First-principles data

Task: estimate the DFT (r2SCAN) result for Cu6Au5Sb [#71].
Answer: volume-normalized absorption cross section of a small nanosphere in water (400–700 nm) 22 μm²/μm³ and volume-normalized absorption cross section of a small nanosphere in water (700–1350 nm) 2.5 μm²/μm³

Task: estimate the r2SCAN+U result for Cr2TaO6 [#162].
Answer: volume-normalized absorption cross section of a small nanosphere in water (400–700 nm) 3.9 μm²/μm³ and volume-normalized absorption cross section of a small nanosphere in water (700–1350 nm) 5.8 μm²/μm³